crystal & symmetry & case & functional & remark & cell volume per atom [A^3/atom] \\
\hline
Sn$_2$Au$_2$CuAg & Immm & -1% biaxial strain parallel to (010) & vdW-DF-cx & doubtful: it relaxed to a cell whose proportions differ from the given one's by over 8% & 19.0 \\
double perovskite caesium silver antimony bromide & - & - & DFT (PBE) & - & 36.8 \\